Task: estimate the DFT-r2SCAN result for NbNi4 in Imma.
Answer: plasma frequency ω_p 2.35 eV, v_F,rms 2.61 ×10⁵ m/s, λ × ρ_0 29.2 ×10⁻¹⁶ Ω m², lowest plasma frequency ω_p 1.53 eV, highest plasma frequency ω_p in any direction 2.78 eV and product of resistivity and electron mean free path along the most favourable axis 21.1 ×10⁻¹⁶ Ω m²

Q: What does DFT-r2SCAN give for the strontium iridium oxide Sr5Ir3O12 in P-62m?
A: The plasma frequency ω_p is 0.87 eV, the v_F,rms is 1.57 ×10⁵ m/s, the λ × ρ_0 is 106 ×10⁻¹⁶ Ω m², the lowest plasma frequency ω_p is 0.11 eV, the highest plasma frequency ω_p in any direction is 1.50 eV and the product of resistivity and electron mean free path along the most favourable axis is 36.0 ×10⁻¹⁶ Ω m².

Task: estimate the DFT-r2SCAN result for the strontium platinum aluminum oxide Sr2PtAlO6 in R-3m.
Answer: plasma frequency ω_p 1.41 eV, v_F,rms 2.35 ×10⁵ m/s, λ × ρ_0 60.9 ×10⁻¹⁶ Ω m², lowest plasma frequency ω_p 0.18 eV, highest plasma frequency ω_p in any direction 1.73 eV and product of resistivity and electron mean free path along the most favourable axis 40.9 ×10⁻¹⁶ Ω m²

Q: What does DFT-r2SCAN give for intermetallic Ti3PdPtIn3 in P-6?
A: The plasma frequency ω_p is 2.91 eV, the v_F,rms is 3.92 ×10⁵ m/s, the λ × ρ_0 is 24.8 ×10⁻¹⁶ Ω m², the lowest plasma frequency ω_p is 1.87 eV, the highest plasma frequency ω_p in any direction is 4.30 eV and the product of resistivity and electron mean free path along the most favourable axis is 12.3 ×10⁻¹⁶ Ω m².

Q: What does DFT-r2SCAN give for intermetallic Hf2CuAg3 in P4mm?
A: The plasma frequency ω_p is 3.47 eV, the v_F,rms is 5.24 ×10⁵ m/s, the λ × ρ_0 is 22.1 ×10⁻¹⁶ Ω m², the lowest plasma frequency ω_p is 2.84 eV, the highest plasma frequency ω_p in any direction is 3.74 eV and the product of resistivity and electron mean free path along the most favourable axis is 19.1 ×10⁻¹⁶ Ω m².

Task: estimate the DFT-r2SCAN result for the nickel silicide Ni7Si3 in C2/m.
Answer: plasma frequency ω_p 3.78 eV, v_F,rms 3.34 ×10⁵ m/s, λ × ρ_0 12.6 ×10⁻¹⁶ Ω m², lowest plasma frequency ω_p 3.15 eV, highest plasma frequency ω_p in any direction 4.36 eV and product of resistivity and electron mean free path along the most favourable axis 10.3 ×10⁻¹⁶ Ω m²

Task: estimate the r2SCAN+rVV10 result for the chromium vanadium selenide CrVSe4 in P2/m.
Answer: plasma frequency ω_p 2.57 eV, v_F,rms 3.27 ×10⁵ m/s, λ × ρ_0 28.0 ×10⁻¹⁶ Ω m², lowest plasma frequency ω_p 2.09 eV, highest plasma frequency ω_p in any direction 3.02 eV and product of resistivity and electron mean free path along the most favourable axis 19.7 ×10⁻¹⁶ Ω m²

Task: estimate the DFT-r2SCAN result for intermetallic Nb2VCo3 in P6_3/mmc.
Answer: plasma frequency ω_p 2.76 eV, v_F,rms 2.02 ×10⁵ m/s, λ × ρ_0 14.4 ×10⁻¹⁶ Ω m², lowest plasma frequency ω_p 2.62 eV, highest plasma frequency ω_p in any direction 3.02 eV and product of resistivity and electron mean free path along the most favourable axis 12.6 ×10⁻¹⁶ Ω m²

Q: What does DFT-r2SCAN give for intermetallic MnNi3Al4 in P4/mmm?
A: The plasma frequency ω_p is 4.86 eV, the v_F,rms is 5.08 ×10⁵ m/s, the λ × ρ_0 is 11.1 ×10⁻¹⁶ Ω m², the lowest plasma frequency ω_p is 4.30 eV, the highest plasma frequency ω_p in any direction is 5.12 eV and the product of resistivity and electron mean free path along the most favourable axis is 9.66 ×10⁻¹⁶ Ω m².

Q: What does DFT-r2SCAN give for Ca6In2ON in Fm-3m?
A: The plasma frequency ω_p is 3.94 eV, the v_F,rms is 4.89 ×10⁵ m/s, the λ × ρ_0 is 16.9 ×10⁻¹⁶ Ω m² and the spin polarization of the current is -4 %.

Q: What does DFT-r2SCAN give for the yttrium tantalum platinum silicide Y2TaPt3Si4 in P-4m2?
A: The plasma frequency ω_p is 3.28 eV, the v_F,rms is 4.14 ×10⁵ m/s, the λ × ρ_0 is 24.6 ×10⁻¹⁶ Ω m², the lowest plasma frequency ω_p is 1.60 eV, the highest plasma frequency ω_p in any direction is 3.85 eV and the product of resistivity and electron mean free path along the most favourable axis is 18.9 ×10⁻¹⁶ Ω m².

Q: What does DFT-r2SCAN give for intermetallic Ti6AuIn in Pm-3?
A: The plasma frequency ω_p is 1.99 eV, the v_F,rms is 1.60 ×10⁵ m/s and the λ × ρ_0 is 21.5 ×10⁻¹⁶ Ω m².

Q: What does DFT-r2SCAN give for intermetallic DyCu4Al8 in I4/mmm?
A: The plasma frequency ω_p is 4.44 eV, the v_F,rms is 6.77 ×10⁵ m/s, the λ × ρ_0 is 17.6 ×10⁻¹⁶ Ω m², the lowest plasma frequency ω_p is 4.38 eV, the highest plasma frequency ω_p in any direction is 4.56 eV and the product of resistivity and electron mean free path along the most favourable axis is 16.6 ×10⁻¹⁶ Ω m².

Task: estimate the r2SCAN+rVV10 result for the palladium rhodium telluride Pd3RhTe8 in C2/m.
Answer: plasma frequency ω_p 3.79 eV, v_F,rms 6.48 ×10⁵ m/s, λ × ρ_0 24.6 ×10⁻¹⁶ Ω m², lowest plasma frequency ω_p 3.17 eV, highest plasma frequency ω_p in any direction 4.24 eV and product of resistivity and electron mean free path along the most favourable axis 20.9 ×10⁻¹⁶ Ω m²

Q: What does DFT-r2SCAN give for Ce2SbO2 in I4/mmm?
A: The plasma frequency ω_p is 2.52 eV, the v_F,rms is 1.89 ×10⁵ m/s, the λ × ρ_0 is 25.6 ×10⁻¹⁶ Ω m², the lowest plasma frequency ω_p is 0.89 eV, the highest plasma frequency ω_p in any direction is 3.02 eV and the product of resistivity and electron mean free path along the most favourable axis is 19.9 ×10⁻¹⁶ Ω m².

Q: What does DFT-r2SCAN give for the titanium vanadium carbide TiV5C6 in C2/m?
A: The plasma frequency ω_p is 4.71 eV, the v_F,rms is 3.86 ×10⁵ m/s, the λ × ρ_0 is 9.01 ×10⁻¹⁶ Ω m², the lowest plasma frequency ω_p is 4.16 eV, the highest plasma frequency ω_p in any direction is 5.04 eV and the product of resistivity and electron mean free path along the most favourable axis is 7.86 ×10⁻¹⁶ Ω m².

Q: What does DFT-r2SCAN give for Ca2Cu5Si3 in Ibam?
A: The plasma frequency ω_p is 3.78 eV, the v_F,rms is 4.94 ×10⁵ m/s, the λ × ρ_0 is 18.2 ×10⁻¹⁶ Ω m², the lowest plasma frequency ω_p is 3.29 eV, the highest plasma frequency ω_p in any direction is 4.31 eV and the product of resistivity and electron mean free path along the most favourable axis is 14.0 ×10⁻¹⁶ Ω m².

Task: estimate the DFT-r2SCAN result for intermetallic Ca2MgCu3 in R-3m.
Answer: plasma frequency ω_p 5.39 eV, v_F,rms 6.51 ×10⁵ m/s, λ × ρ_0 12.1 ×10⁻¹⁶ Ω m², lowest plasma frequency ω_p 5.33 eV, highest plasma frequency ω_p in any direction 5.52 eV and product of resistivity and electron mean free path along the most favourable axis 11.1 ×10⁻¹⁶ Ω m²

Q: What does DFT-r2SCAN give for intermetallic Sr2Ir2Zn in Immm?
A: The plasma frequency ω_p is 4.02 eV, the v_F,rms is 5.59 ×10⁵ m/s, the λ × ρ_0 is 18.2 ×10⁻¹⁶ Ω m², the lowest plasma frequency ω_p is 2.38 eV, the highest plasma frequency ω_p in any direction is 5.28 eV and the product of resistivity and electron mean free path along the most favourable axis is 11.7 ×10⁻¹⁶ Ω m².

Task: estimate the DFT-r2SCAN result for the molybdenum manganese gallium carbide MoMn3Ga2C2 in P3m1.
Answer: plasma frequency ω_p 2.32 eV, v_F,rms 2.30 ×10⁵ m/s, λ × ρ_0 25.9 ×10⁻¹⁶ Ω m², lowest plasma frequency ω_p 1.22 eV, highest plasma frequency ω_p in any direction 2.70 eV and product of resistivity and electron mean free path along the most favourable axis 19.9 ×10⁻¹⁶ Ω m²

Q: What does DFT-r2SCAN give for intermetallic YSc2Al3 in P4/mmm?
A: The plasma frequency ω_p is 3.39 eV, the v_F,rms is 4.88 ×10⁵ m/s, the λ × ρ_0 is 22.0 ×10⁻¹⁶ Ω m², the lowest plasma frequency ω_p is 2.99 eV, the highest plasma frequency ω_p in any direction is 3.57 eV and the product of resistivity and electron mean free path along the most favourable axis is 20.0 ×10⁻¹⁶ Ω m².

Task: estimate the DFT-r2SCAN result for Zr5FeRu4 in P4/mmm.
Answer: plasma frequency ω_p 3.52 eV, v_F,rms 4.96 ×10⁵ m/s, λ × ρ_0 22.0 ×10⁻¹⁶ Ω m², lowest plasma frequency ω_p 2.52 eV, highest plasma frequency ω_p in any direction 3.93 eV and product of resistivity and electron mean free path along the most favourable axis 17.7 ×10⁻¹⁶ Ω m²

Task: estimate the DFT-r2SCAN result for Gd3NiPdAgIn3 in P-6.
Answer: plasma frequency ω_p 3.39 eV, v_F,rms 3.74 ×10⁵ m/s, λ × ρ_0 18.4 ×10⁻¹⁶ Ω m², lowest plasma frequency ω_p 2.73 eV, highest plasma frequency ω_p in any direction 4.42 eV and product of resistivity and electron mean free path along the most favourable axis 10.8 ×10⁻¹⁶ Ω m²

Task: estimate the DFT-r2SCAN result for intermetallic CrAu3 in I4/mmm.
Answer: plasma frequency ω_p 4.16 eV, v_F,rms 7.79 ×10⁵ m/s, λ × ρ_0 23.3 ×10⁻¹⁶ Ω m², lowest plasma frequency ω_p 3.12 eV, highest plasma frequency ω_p in any direction 4.60 eV and product of resistivity and electron mean free path along the most favourable axis 19.0 ×10⁻¹⁶ Ω m²

Task: estimate the DFT-r2SCAN result for the strontium calcium germanide SrCaGe2 in Pmc2_1.
Answer: plasma frequency ω_p 2.20 eV, v_F,rms 3.93 ×10⁵ m/s, λ × ρ_0 45.3 ×10⁻¹⁶ Ω m², lowest plasma frequency ω_p 1.71 eV, highest plasma frequency ω_p in any direction 2.47 eV and product of resistivity and electron mean free path along the most favourable axis 34.9 ×10⁻¹⁶ Ω m²

Q: What does DFT-r2SCAN give for intermetallic ZrTiBi in I4/mmm?
A: The plasma frequency ω_p is 2.41 eV, the v_F,rms is 3.24 ×10⁵ m/s, the λ × ρ_0 is 30.6 ×10⁻¹⁶ Ω m², the lowest plasma frequency ω_p is 1.62 eV, the highest plasma frequency ω_p in any direction is 2.72 eV and the product of resistivity and electron mean free path along the most favourable axis is 24.6 ×10⁻¹⁶ Ω m².

Q: What does DFT-r2SCAN give for SrCuZn in C2/m?
A: The plasma frequency ω_p is 4.21 eV, the v_F,rms is 5.15 ×10⁵ m/s, the λ × ρ_0 is 16.0 ×10⁻¹⁶ Ω m², the lowest plasma frequency ω_p is 2.80 eV, the highest plasma frequency ω_p in any direction is 4.89 eV and the product of resistivity and electron mean free path along the most favourable axis is 12.3 ×10⁻¹⁶ Ω m².

Task: estimate the DFT-r2SCAN result for intermetallic Co2NiGa2 in Cmcm.
Answer: plasma frequency ω_p 5.28 eV, v_F,rms 5.09 ×10⁵ m/s, λ × ρ_0 10.4 ×10⁻¹⁶ Ω m², lowest plasma frequency ω_p 4.79 eV, highest plasma frequency ω_p in any direction 5.67 eV and product of resistivity and electron mean free path along the most favourable axis 8.63 ×10⁻¹⁶ Ω m²

Q: What does DFT-r2SCAN give for intermetallic Y2RhIrAl4 in Amm2?
A: The plasma frequency ω_p is 3.99 eV, the v_F,rms is 4.33 ×10⁵ m/s, the λ × ρ_0 is 14.4 ×10⁻¹⁶ Ω m², the lowest plasma frequency ω_p is 3.43 eV, the highest plasma frequency ω_p in any direction is 4.57 eV and the product of resistivity and electron mean free path along the most favourable axis is 11.5 ×10⁻¹⁶ Ω m².

Q: What does DFT-r2SCAN give for intermetallic Ca2AuZnSn2 in P-6m2?
A: The plasma frequency ω_p is 3.82 eV, the v_F,rms is 5.13 ×10⁵ m/s, the λ × ρ_0 is 20.3 ×10⁻¹⁶ Ω m², the lowest plasma frequency ω_p is 3.65 eV, the highest plasma frequency ω_p in any direction is 4.13 eV and the product of resistivity and electron mean free path along the most favourable axis is 15.5 ×10⁻¹⁶ Ω m².

Task: estimate the DFT-r2SCAN result for the zirconium tin antimonide Zr4SnSb7 in Pm.
Answer: plasma frequency ω_p 2.42 eV, v_F,rms 4.56 ×10⁵ m/s, λ × ρ_0 40.3 ×10⁻¹⁶ Ω m², lowest plasma frequency ω_p 0.91 eV, highest plasma frequency ω_p in any direction 3.15 eV and product of resistivity and electron mean free path along the most favourable axis 25.0 ×10⁻¹⁶ Ω m²

Q: What does DFT-r2SCAN give for the calcium ruthenium palladium silicide CaRuPdSi2 in I-4m2?
A: The plasma frequency ω_p is 4.38 eV, the v_F,rms is 6.42 ×10⁵ m/s, the λ × ρ_0 is 16.7 ×10⁻¹⁶ Ω m², the lowest plasma frequency ω_p is 4.08 eV, the highest plasma frequency ω_p in any direction is 4.92 eV and the product of resistivity and electron mean free path along the most favourable axis is 14.1 ×10⁻¹⁶ Ω m².